Computed values

r²SCAN predicts that Ru3Mo [Pmmn] has a number of electrons in occupied 4d states per Mo atom of 5.1, a centre of gravity of the occupied Mo 4d states with respect to the Fermi energy of -2.74 eV, a number of electrons in occupied 4d states per Ru atom of 7.2 and a centre of gravity of the occupied Ru 4d states with respect to the Fermi energy of -2.88 eV.
r²SCAN predicts that KBi3O4Cl2 [Amm2] has a number of electrons in occupied 3p states per K atom of 6.0, a DOS-weighted average of E − E_VBM over occupied K 3p states of -11.17 eV, a number of electrons in occupied 6s states per Bi atom of 1.7, a DOS-weighted average of E − E_VBM over occupied Bi 6s states of -8.03 eV, a number of electrons in occupied 6p states per Bi atom of 1.4 and a DOS-weighted average of E − E_VBM over occupied Bi 6p states of -2.95 eV.
r²SCAN gives Ga3Pt4La2Si [P-4m2] a number of electrons in occupied 4s states per Ga atom of 1.2, a centre of gravity of the occupied Ga 4s states with respect to the Fermi energy of -6.89 eV, a number of electrons in occupied 4p states per Ga atom of 2.1, a centre of gravity of the occupied Ga 4p states with respect to the Fermi energy of -3.35 eV, a number of electrons in occupied 3p states per Si atom of 2.7 and a centre of gravity of the occupied Si 3p states with respect to the Fermi energy of -3.56 eV.
r²SCAN gives SnZnF4 [C2/c] a number of electrons in occupied 3d states per Zn atom of 10, a DOS-weighted average of E − E_VBM over occupied Zn 3d states of -4.15 eV, a number of electrons in occupied 5s states per Sn atom of 1.8, a DOS-weighted average of E − E_VBM over occupied Sn 5s states of -3.29 eV, a number of electrons in occupied 5p states per Sn atom of 0.7 and a DOS-weighted average of E − E_VBM over occupied Sn 5p states of -3.81 eV.
r²SCAN predicts that Pt4YLaGe4 [P4mm] has a number of electrons in occupied 5d states per La atom of 2.2, a centre of gravity of the occupied La 5d states with respect to the Fermi energy of -2.90 eV, a number of electrons in occupied 4f states per La atom of 0.2, a centre of gravity of the occupied La 4f states with respect to the Fermi energy of -2.26 eV, a number of electrons in occupied 4d states per Y atom of 2.0 and a centre of gravity of the occupied Y 4d states with respect to the Fermi energy of -2.73 eV.
r²SCAN gives AgSn2(PO4)3 [R-3] a number of electrons in occupied 3p states per P atom of 1.0, a DOS-weighted average of E − E_VBM over occupied P 3p states of -5.99 eV, a number of electrons in occupied 2p states per O atom of 5.1 and a DOS-weighted average of E − E_VBM over occupied O 2p states of -3.70 eV.
r²SCAN+rVV10 predicts that Bi2Sr6PSe [P21/c] has a number of electrons in occupied 6s states per Bi atom of 1.8, a centre of gravity of the occupied Bi 6s states with respect to the Fermi energy of -10.79 eV, a number of electrons in occupied 6p states per Bi atom of 4.9, a centre of gravity of the occupied Bi 6p states with respect to the Fermi energy of -2.18 eV, a number of electrons in occupied 3p states per P atom of 5.0 and a centre of gravity of the occupied P 3p states with respect to the Fermi energy of -2.37 eV.
r²SCAN+rVV10 predicts that Hg2SnSiAs4 [I-4] has a number of electrons in occupied 4s states per As atom of 1.7, a centre of gravity of the occupied As 4s states with respect to the Fermi energy of -11.12 eV, a number of electrons in occupied 4p states per As atom of 3.9 and a centre of gravity of the occupied As 4p states with respect to the Fermi energy of -3.17 eV.